First-principles data

Calculations on the reaction MoHCp(CO)3(g) + 1/12 (CH3)3CNH2(g) → Mo(s) + 5/3 CH2CHCCH(g) + 1/12 CH3CN(g) + 3/2 CO2(g) with RPBE//rev-vdW-DF2 (remark: this method missed its lab check, putting depositions too far uphill) yield a ΔE_rxn (electronic) of 2.72 eV, a thermodynamic driving force as ΔG of reaction at 200 °C, each gas at 1 bar of 0.98 eV, a thermodynamic driving force as ΔG of reaction at 300 °C, each gas at 1 bar of 0.63 eV and a thermodynamic driving force as ΔG of reaction at 400 °C, each gas at 1 bar of 0.28 eV. With rev-vdW-DF2, we obtain for the reaction Rh(hfac)(CO)2(g) + 7/2 N2O(g) → Rh(s) + 5/2 CF2O(g) + 1/2 CO2(g) + 4 CO(g) + 7/2 N2(g) + HF(g) (hfac: hexafluoroacetylacetonate) (remark: this method missed its lab check, putting depositions too far uphill) a ΔE_rxn (electronic) of -4.65 eV, a thermodynamic driving force as ΔG of reaction at 200 °C, each gas at 1 bar of -10.45 eV, a thermodynamic driving force as ΔG of reaction at 300 °C, each gas at 1 bar of -11.55 eV and a thermodynamic driving force as ΔG of reaction at 400 °C, each gas at 1 bar of -12.64 eV. With RPBE//rev-vdW-DF2, we obtain for the reaction Ru(CH2CHCHCH2)(PhEt)(g) + 13/2 HCHO(g) → Ru(s) + 6 C2H2(g) + 13/2 CO(g) + 17/2 H2(g) (PhEt: ethylbenzene) (remark: this method missed its lab check, putting depositions too far uphill) a ΔE_rxn (electronic) of 14.87 eV, a thermodynamic driving force as ΔG of reaction at 200 °C, each gas at 1 bar of 3.63 eV, a thermodynamic driving force as ΔG of reaction at 300 °C, each gas at 1 bar of 1.72 eV and a thermodynamic driving force as ΔG of reaction at 400 °C, each gas at 1 bar of -0.22 eV.